DFT results

Within MS-B86bl, a C-on-B substitution in Sc2Rh5CuB2 in P4/mbm, no. 127 (1 of 8 replaced) is found to have a N(E) within ~0.4 eV of EF of 0.474 states/eV per atom.